{"formula": "trigonal Ni7Ge2Si2", "sg": "P3m1, no. 156", "xc": "LDA", "density ρ [g/cm^3]": 8.186, "⟨dNN⟩ [Å]": 2.284, "a-axis lattice constant [Å]": 3.847, "cell length c [Å]": 9.691, "average first-shell bond length around the Ni site [Å]": 2.485}
{"formula": "trigonal SnW3S7Se", "sg": "P3m1, no. 156", "xc": "rev-vdW-DF2", "density ρ [g/cm^3]": 6.975, "⟨dNN⟩ [Å]": 2.472, "a-axis lattice constant [Å]": 3.290, "cell length c [Å]": 24.73, "⟨dNN⟩ (Sn site, 6-fold coordination) [Å]": 2.528}
{"formula": "cubic Zn3Bi2", "sg": "Pn-3m, no. 224", "xc": "PBEsol", "density ρ [g/cm^3]": 7.577, "⟨dNN⟩ [Å]": 2.796, "a-axis lattice constant [Å]": 6.456, "⟨dNN⟩ (Zn site, 4-fold coordination) [Å]": 2.796}
{"formula": "L21 TiNi2In", "case": "+0.75% biaxial strain in the (001) plane", "xc": "r2SCAN", "density ρ [g/cm^3]": 8.270, "⟨dNN⟩ [Å]": 2.634, "shortest In–X distance (X in the first shell) [Å]": 2.634, "distance from indium to the furthest atom in its first coordination sphere [Å]": 2.634, "lattice strain perpendicular to the (001) planes [%]": -1.001}